Relaxed structures from a DFT study of Mo5Si3 (I4/mcm); W5Si3-type structure, in shear on (110) along [1-11]

They can include metastable forms, forms that only their symmetry keeps from distorting, and reference structures, such as a clean host or a free molecule. Many lattices were held, and may come from another functional.

The crystal (Mo5Si3), relaxed in r2SCAN with its shear strain held at 1.4% and its other strains free:
{"group": "P-1", "cell": {"a": 4.894, "b": 7.232, "c": 7.244, "alpha": 84.2, "beta": 70.26, "gamma": 70.54}, "sites": [["Mo", "2i", 0.0766, 0.1472, 0.6995], ["Mo", "2i", 0.224, 0.6987, 0.8531], ["Mo", "2i", 0.25, 0.5001, 0.5], ["Mo", "2i", 0.2759, 0.1469, 0.3013], ["Mo", "2i", 0.4235, 0.3005, 0.8528], ["Si", "2i", 0.1672, 0.4999, 0.1657], ["Si", "2i", 0.25, 0, 0.0001], ["Si", "2i", 0.3331, 0.8343, 0.5001]]}

The crystal (Mo5Si3), relaxed in r2SCAN with its shear strain held at 3.5% and its other strains free:
{"group": "P-1", "cell": {"a": 4.893, "b": 7.221, "c": 7.245, "alpha": 82.04, "beta": 70.27, "gamma": 70.99}, "sites": [["Mo", "2i", 0.0773, 0.6981, 0.1466], ["Mo", "2i", 0.2241, 0.8525, 0.6999], ["Mo", "2i", 0.2502, 0.4996, 0.5], ["Mo", "2i", 0.2766, 0.3001, 0.1474], ["Mo", "2i", 0.4224, 0.8533, 0.3019], ["Si", "2i", 0.1655, 0.1658, 0.5004], ["Si", "2i", 0.25, 0.0001, 0.9999], ["Si", "2i", 0.3331, 0.4996, 0.8342]]}

The crystal (Mo5Si3), relaxed in r2SCAN with its shear strain held at 7% and its other strains free:
{"group": "P-1", "cell": {"a": 4.886, "b": 7.218, "c": 7.249, "alpha": 80.64, "beta": 70.31, "gamma": 71.79}, "sites": [["Mo", "2i", 0.0781, 0.6968, 0.1458], ["Mo", "2i", 0.2249, 0.8521, 0.6999], ["Mo", "2i", 0.2504, 0.4992, 0.4998], ["Mo", "2i", 0.2768, 0.2999, 0.1477], ["Mo", "2i", 0.421, 0.854, 0.3033], ["Si", "2i", 0.1627, 0.1664, 0.501], ["Si", "2i", 0.2498, 0.0005, 0.9998], ["Si", "2i", 0.3334, 0.4992, 0.8336]]}

The crystal (Mo5Si3), relaxed in r2SCAN with its shear strain held at 10.5% and its other strains free:
{"group": "P-1", "cell": {"a": 4.874, "b": 7.236, "c": 7.257, "alpha": 79.24, "beta": 70.39, "gamma": 72.59}, "sites": [["Mo", "2i", 0.0797, 0.695, 0.1443], ["Mo", "2i", 0.2268, 0.8515, 0.6992], ["Mo", "2i", 0.2504, 0.499, 0.4997], ["Mo", "2i", 0.2765, 0.3003, 0.1482], ["Mo", "2i", 0.419, 0.8552, 0.3049], ["Si", "2i", 0.1605, 0.1677, 0.502], ["Si", "2i", 0.2493, 0.0012, 0.9999], ["Si", "2i", 0.3336, 0.4988, 0.8325]]}

The crystal (Mo5Si3), relaxed in r2SCAN with its shear strain held at 14% and its other strains free:
{"group": "P-1", "cell": {"a": 4.858, "b": 7.267, "c": 7.278, "alpha": 77.85, "beta": 73.39, "gamma": 70.53}, "sites": [["Mo", "2i", 0.0822, 0.1418, 0.6926], ["Mo", "2i", 0.2296, 0.6978, 0.8505], ["Mo", "2i", 0.2501, 0.4998, 0.4989], ["Mo", "2i", 0.2755, 0.149, 0.3014], ["Mo", "2i", 0.4165, 0.3066, 0.857], ["Si", "2i", 0.1583, 0.504, 0.1694], ["Si", "2i", 0.2484, 0.0001, 0.0021], ["Si", "2i", 0.3344, 0.8309, 0.498]]}

The crystal (Mo5Si3), relaxed in r2SCAN with its shear strain held at 17.5% and its other strains free:
{"group": "P-1", "cell": {"a": 4.842, "b": 7.277, "c": 7.339, "alpha": 76.44, "beta": 74.12, "gamma": 70.69}, "sites": [["Mo", "2i", 0.0859, 0.1381, 0.6895], ["Mo", "2i", 0.2337, 0.6955, 0.8487], ["Mo", "2i", 0.2493, 0.5002, 0.4989], ["Mo", "2i", 0.2739, 0.1506, 0.3031], ["Mo", "2i", 0.4141, 0.3076, 0.8589], ["Si", "2i", 0.155, 0.5072, 0.1713], ["Si", "2i", 0.2469, 0.0008, 0.0032], ["Si", "2i", 0.3368, 0.829, 0.4969]]}

The crystal (Mo5Si3), relaxed in r2SCAN with its shear strain held at 21% and its other strains free:
{"group": "P-1", "cell": {"a": 4.825, "b": 7.289, "c": 7.419, "alpha": 75.05, "beta": 74.85, "gamma": 70.8}, "sites": [["Mo", "2i", 0.0896, 0.1337, 0.6863], ["Mo", "2i", 0.2399, 0.6929, 0.8468], ["Mo", "2i", 0.2483, 0.5006, 0.4989], ["Mo", "2i", 0.271, 0.1526, 0.305], ["Mo", "2i", 0.4136, 0.3078, 0.8592], ["Si", "2i", 0.1511, 0.5117, 0.1732], ["Si", "2i", 0.2447, 0.0021, 0.0044], ["Si", "2i", 0.3394, 0.8272, 0.496]]}

The crystal (Mo5Si3), relaxed in r2SCAN with its shear strain held at 26.25% and its other strains free:
{"group": "P-1", "cell": {"a": 4.804, "b": 7.279, "c": 7.591, "alpha": 73.02, "beta": 75.87, "gamma": 70.88}, "sites": [["Mo", "2i", 0.0955, 0.1262, 0.6836], ["Mo", "2i", 0.2489, 0.5009, 0.4985], ["Mo", "2i", 0.2571, 0.6831, 0.8464], ["Mo", "2i", 0.2609, 0.1592, 0.3057], ["Mo", "2i", 0.423, 0.3043, 0.8524], ["Si", "2i", 0.137, 0.526, 0.1801], ["Si", "2i", 0.2381, 0.0077, 0.0078], ["Si", "2i", 0.3401, 0.8281, 0.4982]]}

The crystal (Mo5Si3), relaxed in r2SCAN with its shear strain held at 24.5% and its other strains free:
{"group": "P-1", "cell": {"a": 4.81, "b": 7.289, "c": 7.526, "alpha": 73.69, "beta": 75.55, "gamma": 70.86}, "sites": [["Mo", "2i", 0.0931, 0.1292, 0.6843], ["Mo", "2i", 0.2487, 0.5006, 0.4985], ["Mo", "2i", 0.2493, 0.6878, 0.8463], ["Mo", "2i", 0.2656, 0.1562, 0.3062], ["Mo", "2i", 0.4173, 0.3065, 0.8563], ["Si", "2i", 0.1436, 0.5195, 0.1772], ["Si", "2i", 0.2413, 0.0048, 0.0062], ["Si", "2i", 0.34, 0.8271, 0.497]]}

The crystal (Mo5Si3), relaxed in PBEsol with its shear strain held at 1.4% and its other strains free:
{"group": "P-1", "cell": {"a": 4.871, "b": 7.206, "c": 7.218, "alpha": 82.9, "beta": 70.28, "gamma": 70.57}, "sites": [["Mo", "2i", 0.0768, 0.6985, 0.1475], ["Mo", "2i", 0.2244, 0.8521, 0.6993], ["Mo", "2i", 0.25, 0.4999, 0.5], ["Mo", "2i", 0.2758, 0.3007, 0.1479], ["Mo", "2i", 0.4231, 0.8525, 0.3015], ["Si", "2i", 0.167, 0.165, 0.5002], ["Si", "2i", 0.25, 0, 0], ["Si", "2i", 0.3326, 0.4998, 0.835]]}

The crystal (Mo5Si3), relaxed in PBEsol with its shear strain held at 3.5% and its other strains free:
{"group": "P-1", "cell": {"a": 4.87, "b": 7.194, "c": 7.219, "alpha": 82.06, "beta": 70.29, "gamma": 71.03}, "sites": [["Mo", "2i", 0.0771, 0.6978, 0.1471], ["Mo", "2i", 0.2246, 0.8518, 0.6998], ["Mo", "2i", 0.2502, 0.4997, 0.5], ["Mo", "2i", 0.2762, 0.3001, 0.1482], ["Mo", "2i", 0.4227, 0.8528, 0.3022], ["Si", "2i", 0.1657, 0.1652, 0.5006], ["Si", "2i", 0.25, 0.0001, 0.9999], ["Si", "2i", 0.3329, 0.4994, 0.8348]]}

The crystal (Mo5Si3), relaxed in PBEsol with its shear strain held at 7% and its other strains free:
{"group": "P-1", "cell": {"a": 4.864, "b": 7.191, "c": 7.222, "alpha": 80.67, "beta": 70.34, "gamma": 71.84}, "sites": [["Mo", "2i", 0.0779, 0.6964, 0.1462], ["Mo", "2i", 0.2254, 0.8513, 0.7001], ["Mo", "2i", 0.2503, 0.4992, 0.4999], ["Mo", "2i", 0.2766, 0.2998, 0.1485], ["Mo", "2i", 0.4214, 0.8535, 0.3036], ["Si", "2i", 0.1627, 0.1658, 0.5013], ["Si", "2i", 0.2497, 0.0005, 0.9999], ["Si", "2i", 0.3334, 0.4989, 0.8342]]}

The crystal (Mo5Si3), relaxed in PBEsol with its shear strain held at 10.5% and its other strains free:
{"group": "P-1", "cell": {"a": 4.852, "b": 7.208, "c": 7.228, "alpha": 79.29, "beta": 70.42, "gamma": 72.66}, "sites": [["Mo", "2i", 0.0796, 0.6945, 0.1447], ["Mo", "2i", 0.2273, 0.8507, 0.6996], ["Mo", "2i", 0.2503, 0.499, 0.4999], ["Mo", "2i", 0.2764, 0.3001, 0.149], ["Mo", "2i", 0.4195, 0.8546, 0.3052], ["Si", "2i", 0.1603, 0.1669, 0.5024], ["Si", "2i", 0.2491, 0.0013, 0.0001], ["Si", "2i", 0.3339, 0.4985, 0.8331]]}

The crystal (Mo5Si3), relaxed in PBEsol with its shear strain held at 14% and its other strains free:
{"group": "P-1", "cell": {"a": 4.836, "b": 7.235, "c": 7.249, "alpha": 77.92, "beta": 73.5, "gamma": 70.55}, "sites": [["Mo", "2i", 0.0822, 0.1424, 0.6922], ["Mo", "2i", 0.2299, 0.6985, 0.8498], ["Mo", "2i", 0.2499, 0.5, 0.499], ["Mo", "2i", 0.2758, 0.1496, 0.3008], ["Mo", "2i", 0.4172, 0.3068, 0.8562], ["Si", "2i", 0.1581, 0.5043, 0.1686], ["Si", "2i", 0.2481, 0.0004, 0.0023], ["Si", "2i", 0.3349, 0.8316, 0.4978]]}

The crystal (Mo5Si3), relaxed in PBEsol with its shear strain held at 17.5% and its other strains free:
{"group": "P-1", "cell": {"a": 4.819, "b": 7.241, "c": 7.309, "alpha": 76.55, "beta": 74.3, "gamma": 70.7}, "sites": [["Mo", "2i", 0.0858, 0.1388, 0.6893], ["Mo", "2i", 0.2337, 0.6966, 0.8484], ["Mo", "2i", 0.2491, 0.5004, 0.499], ["Mo", "2i", 0.2744, 0.1509, 0.3022], ["Mo", "2i", 0.4148, 0.3079, 0.8581], ["Si", "2i", 0.155, 0.5074, 0.1705], ["Si", "2i", 0.2463, 0.0012, 0.0037], ["Si", "2i", 0.3368, 0.8297, 0.4971]]}

The crystal (Mo5Si3), relaxed in PBEsol with its shear strain held at 21% and its other strains free:
{"group": "P-1", "cell": {"a": 4.803, "b": 7.247, "c": 7.389, "alpha": 75.19, "beta": 75.08, "gamma": 70.8}, "sites": [["Mo", "2i", 0.0896, 0.1345, 0.6864], ["Mo", "2i", 0.24, 0.6939, 0.847], ["Mo", "2i", 0.2483, 0.5009, 0.4992], ["Mo", "2i", 0.2714, 0.1528, 0.3037], ["Mo", "2i", 0.4145, 0.308, 0.8583], ["Si", "2i", 0.1506, 0.512, 0.1727], ["Si", "2i", 0.2437, 0.0029, 0.0053], ["Si", "2i", 0.3392, 0.8281, 0.4968]]}

The crystal (Mo5Si3), relaxed in PBEsol with its shear strain held at 25.38% and its other strains free:
{"group": "P-1", "cell": {"a": 4.786, "b": 7.229, "c": 7.529, "alpha": 73.59, "beta": 76.09, "gamma": 70.81}, "sites": [["Mo", "2i", 0.0952, 0.1278, 0.6841], ["Mo", "2i", 0.2486, 0.501, 0.4984], ["Mo", "2i", 0.2586, 0.6851, 0.8467], ["Mo", "2i", 0.2618, 0.1579, 0.3034], ["Mo", "2i", 0.4249, 0.3041, 0.852], ["Si", "2i", 0.1363, 0.5242, 0.1783], ["Si", "2i", 0.2366, 0.0092, 0.009], ["Si", "2i", 0.3396, 0.829, 0.4992]]}

The crystal (Mo5Si3), relaxed in PBEsol with its shear strain held at 24.5% and its other strains free:
{"group": "P-1", "cell": {"a": 4.788, "b": 7.238, "c": 7.497, "alpha": 73.89, "beta": 75.87, "gamma": 70.83}, "sites": [["Mo", "2i", 0.0937, 0.1295, 0.6843], ["Mo", "2i", 0.2485, 0.5009, 0.4987], ["Mo", "2i", 0.2525, 0.688, 0.8466], ["Mo", "2i", 0.2649, 0.1563, 0.3041], ["Mo", "2i", 0.4205, 0.3058, 0.8545], ["Si", "2i", 0.1411, 0.5205, 0.1768], ["Si", "2i", 0.2391, 0.0068, 0.0077], ["Si", "2i", 0.3398, 0.8282, 0.4983]]}

The crystal (Mo5Si3), relaxed in PBEsol with its shear strain held at 23.32% and its other strains free:
{"group": "P-1", "cell": {"a": 4.792, "b": 7.246, "c": 7.457, "alpha": 74.3, "beta": 75.58, "gamma": 70.81}, "sites": [["Mo", "2i", 0.0921, 0.1315, 0.685], ["Mo", "2i", 0.2467, 0.6907, 0.8468], ["Mo", "2i", 0.2484, 0.5008, 0.499], ["Mo", "2i", 0.2681, 0.1547, 0.3044], ["Mo", "2i", 0.4169, 0.3073, 0.857], ["Si", "2i", 0.1453, 0.5167, 0.1752], ["Si", "2i", 0.241, 0.0052, 0.0069], ["Si", "2i", 0.3392, 0.8279, 0.4977]]}

The crystal (Mo5Si3), relaxed in RPBE with its shear strain held at 1.4% and its other strains free:
{"group": "P-1", "cell": {"a": 4.941, "b": 7.294, "c": 7.305, "alpha": 82.87, "beta": 70.23, "gamma": 70.52}, "sites": [["Mo", "2i", 0.077, 0.6986, 0.1471], ["Mo", "2i", 0.2242, 0.8525, 0.6993], ["Mo", "2i", 0.2501, 0.4999, 0.5], ["Mo", "2i", 0.276, 0.3007, 0.1475], ["Mo", "2i", 0.4229, 0.8529, 0.3014], ["Si", "2i", 0.1667, 0.1656, 0.5002], ["Si", "2i", 0.25, 0, 0], ["Si", "2i", 0.3329, 0.4998, 0.8344]]}

The crystal (Mo5Si3), relaxed in RPBE with its shear strain held at 3.5% and its other strains free:
{"group": "P-1", "cell": {"a": 4.939, "b": 7.282, "c": 7.306, "alpha": 82.03, "beta": 70.25, "gamma": 70.98}, "sites": [["Mo", "2i", 0.0773, 0.6979, 0.1467], ["Mo", "2i", 0.2244, 0.8522, 0.6997], ["Mo", "2i", 0.2502, 0.4996, 0.5], ["Mo", "2i", 0.2763, 0.3002, 0.1478], ["Mo", "2i", 0.4224, 0.8532, 0.3021], ["Si", "2i", 0.1653, 0.1658, 0.5005], ["Si", "2i", 0.25, 0.0001, 0.9999], ["Si", "2i", 0.3331, 0.4995, 0.8342]]}

The crystal (Mo5Si3), relaxed in RPBE with its shear strain held at 7% and its other strains free:
{"group": "P-1", "cell": {"a": 4.933, "b": 7.278, "c": 7.31, "alpha": 80.64, "beta": 70.3, "gamma": 71.79}, "sites": [["Mo", "2i", 0.0781, 0.6966, 0.1459], ["Mo", "2i", 0.2252, 0.8516, 0.6999], ["Mo", "2i", 0.2504, 0.4991, 0.4999], ["Mo", "2i", 0.2766, 0.3, 0.1482], ["Mo", "2i", 0.4211, 0.8539, 0.3034], ["Si", "2i", 0.1623, 0.1664, 0.5012], ["Si", "2i", 0.2498, 0.0005, 0.9998], ["Si", "2i", 0.3335, 0.499, 0.8337]]}

The crystal (Mo5Si3), relaxed in RPBE with its shear strain held at 10.5% and its other strains free:
{"group": "P-1", "cell": {"a": 4.922, "b": 7.296, "c": 7.317, "alpha": 79.26, "beta": 70.38, "gamma": 72.61}, "sites": [["Mo", "2i", 0.0795, 0.6949, 0.1444], ["Mo", "2i", 0.227, 0.8509, 0.6994], ["Mo", "2i", 0.2504, 0.4988, 0.4998], ["Mo", "2i", 0.2763, 0.3002, 0.1487], ["Mo", "2i", 0.4191, 0.8551, 0.3049], ["Si", "2i", 0.1601, 0.1674, 0.5023], ["Si", "2i", 0.2493, 0.0011, 0.9999], ["Si", "2i", 0.334, 0.4986, 0.8326]]}

The crystal (Mo5Si3), relaxed in RPBE with its shear strain held at 14% and its other strains free:
{"group": "P-1", "cell": {"a": 4.904, "b": 7.325, "c": 7.34, "alpha": 77.89, "beta": 73.44, "gamma": 70.53}, "sites": [["Mo", "2i", 0.0823, 0.1419, 0.6925], ["Mo", "2i", 0.23, 0.6978, 0.85], ["Mo", "2i", 0.2501, 0.4999, 0.4988], ["Mo", "2i", 0.2753, 0.1495, 0.3014], ["Mo", "2i", 0.4165, 0.3066, 0.8569], ["Si", "2i", 0.1579, 0.5043, 0.1692], ["Si", "2i", 0.2482, 0.0002, 0.0022], ["Si", "2i", 0.3348, 0.8311, 0.4978]]}

The crystal (Mo5Si3), relaxed in RPBE with its shear strain held at 17.5% and its other strains free:
{"group": "P-1", "cell": {"a": 4.886, "b": 7.334, "c": 7.402, "alpha": 76.51, "beta": 74.21, "gamma": 70.7}, "sites": [["Mo", "2i", 0.0859, 0.1382, 0.6895], ["Mo", "2i", 0.2339, 0.6956, 0.8484], ["Mo", "2i", 0.2493, 0.5003, 0.4988], ["Mo", "2i", 0.2736, 0.151, 0.303], ["Mo", "2i", 0.414, 0.3076, 0.8589], ["Si", "2i", 0.1547, 0.5074, 0.1711], ["Si", "2i", 0.2466, 0.0009, 0.0034], ["Si", "2i", 0.3369, 0.8291, 0.497]]}

The crystal (Mo5Si3), relaxed in RPBE with its shear strain held at 21% and its other strains free:
{"group": "P-1", "cell": {"a": 4.869, "b": 7.342, "c": 7.484, "alpha": 75.14, "beta": 74.97, "gamma": 70.81}, "sites": [["Mo", "2i", 0.0897, 0.1338, 0.6863], ["Mo", "2i", 0.24, 0.6929, 0.8467], ["Mo", "2i", 0.2483, 0.5008, 0.499], ["Mo", "2i", 0.2708, 0.153, 0.3048], ["Mo", "2i", 0.4137, 0.3077, 0.859], ["Si", "2i", 0.1507, 0.512, 0.1731], ["Si", "2i", 0.2441, 0.0024, 0.0048], ["Si", "2i", 0.3394, 0.8276, 0.4965]]}

The crystal (Mo5Si3), relaxed in RPBE with its shear strain held at 26.25% and its other strains free:
{"group": "P-1", "cell": {"a": 4.858, "b": 7.291, "c": 7.676, "alpha": 73.35, "beta": 76.3, "gamma": 70.91}, "sites": [["Mo", "2i", 0.0981, 0.1242, 0.6837], ["Mo", "2i", 0.2477, 0.5019, 0.498], ["Mo", "2i", 0.2557, 0.1617, 0.3007], ["Mo", "2i", 0.272, 0.676, 0.8449], ["Mo", "2i", 0.437, 0.2976, 0.8438], ["Si", "2i", 0.1267, 0.5329, 0.1812], ["Si", "2i", 0.2329, 0.0121, 0.0092], ["Si", "2i", 0.3426, 0.8309, 0.499]]}

The crystal (Mo5Si3), relaxed in RPBE with its shear strain held at 25.38% and its other strains free:
{"group": "P-1", "cell": {"a": 4.851, "b": 7.331, "c": 7.628, "alpha": 73.47, "beta": 75.88, "gamma": 70.85}, "sites": [["Mo", "2i", 0.0947, 0.1275, 0.6841], ["Mo", "2i", 0.2489, 0.5008, 0.4983], ["Mo", "2i", 0.2563, 0.6841, 0.8464], ["Mo", "2i", 0.262, 0.1582, 0.3049], ["Mo", "2i", 0.4226, 0.3042, 0.853], ["Si", "2i", 0.1379, 0.524, 0.1789], ["Si", "2i", 0.2379, 0.0076, 0.008], ["Si", "2i", 0.3395, 0.8284, 0.4986]]}

The crystal (Mo5Si3), relaxed in RPBE with its shear strain held at 24.5% and its other strains free:
{"group": "P-1", "cell": {"a": 4.853, "b": 7.337, "c": 7.596, "alpha": 73.8, "beta": 75.7, "gamma": 70.86}, "sites": [["Mo", "2i", 0.0935, 0.129, 0.6844], ["Mo", "2i", 0.2486, 0.5007, 0.4985], ["Mo", "2i", 0.2515, 0.6868, 0.8463], ["Mo", "2i", 0.2646, 0.1567, 0.3054], ["Mo", "2i", 0.4191, 0.3055, 0.8551], ["Si", "2i", 0.1417, 0.5207, 0.1774], ["Si", "2i", 0.2399, 0.0058, 0.0069], ["Si", "2i", 0.3398, 0.8277, 0.4978]]}

The crystal (Mo5Si3), relaxed in RPBE with its shear strain held at 23.41% and its other strains free:
{"group": "P-1", "cell": {"a": 4.857, "b": 7.343, "c": 7.558, "alpha": 74.2, "beta": 75.47, "gamma": 70.84}, "sites": [["Mo", "2i", 0.0921, 0.1307, 0.685], ["Mo", "2i", 0.2469, 0.6894, 0.8464], ["Mo", "2i", 0.2486, 0.5007, 0.4987], ["Mo", "2i", 0.2671, 0.1552, 0.3056], ["Mo", "2i", 0.4161, 0.3068, 0.8574], ["Si", "2i", 0.1453, 0.5172, 0.1758], ["Si", "2i", 0.2415, 0.0045, 0.0063], ["Si", "2i", 0.3395, 0.8274, 0.4972]]}
